1. reaction Ru(cymene)* + O* → Ru(cyclo[C(C(CH3)2)CHCHC(CH3)CHCH])* + OH* on Ru(0001), cymene: p-cymene: rev-vdW-DF2 (remark: the barrier may be too low, as DFT didn't follow the whole path) TS C···H distance (bond cleavage) 1.52 angstrom, hydrogen-oxygen distance in the activated complex (bond being formed) 1.10 angstrom, absolute value of the transition-state imaginary frequency, frozen slab 580 cm^-1, q_ads(TS), net Bader charge -0.41 e, zero-point energy correction to the forward activation energy -0.16 eV